Computed values

[SevenNet-0 (machine-learned potential)] BaIrH6 in R-3m: minimum optical phonon frequency ω_min at the Γ point (imaginary modes negative) = -399.3 cm^-1
[PBEsol+DMFT] Cu2CoSiSe4 in I-42m: calculated band gap Eg = 1.4 eV
[PET-OMat-S (machine-learned potential)] tetragonal ordered Si₀.₅Ge₀.₅O₂ in #82, 1:1 superlattice: cell volume per atom = 16 Å³ per atom
[Stillinger-Weber (force field)] Zn6S3Se2Te in P3m1, -0.75% biaxial strain in the (0001) plane: E_strain = 1.404 meV per atom, average in-plane normal stress (+ tensile, − compressive) = -1.335 GPa
[PBEsol] rhombohedral BaPbSSe in #160: hole eff. mass (directional harmonic avg.) = 0.368 m₀, VRH shear modulus G = 24.93 GPa, E_Hill = 63.97 GPa, elastic stiffness coefficient c11 = 79.60 GPa, elastic stiffness coefficient c12 = 27.15 GPa
[rVV10] NiCoS2 in P-4m2: a-axis lattice constant = 3.689 Å, c-axis lattice parameter = 4.898 Å, density ρ = 4.529 g/cm3, average nearest-neighbor distance = 2.232 Å, minimum first-shell distance around S = 2.232 Å, longest S–neighbour distance in the first coordination sphere = 2.232 Å
[SCAN+rVV10] SrGe2Br3Cl3 in Cm: cell volume per atom = 29 Å³ per atom
[LDA] hexagonal diamond Sn in P63/mmc, -1% biaxial strain in the (0001) plane: average DOS within approximately ±0.2 eV of the Fermi level = 0.070 states/eV per atom